{"compound": "SnZrSi2O8", "space_group": "P3m1", "method": "DFT-PBE", "computed minimum direct energy gap [eV]": 3.103}
{"compound": "AuCu3-type ThSn3", "method": "DFT-PBEsol", "lowest zone-center optical phonon frequency (negative if imaginary) [cm-1]": 78.49}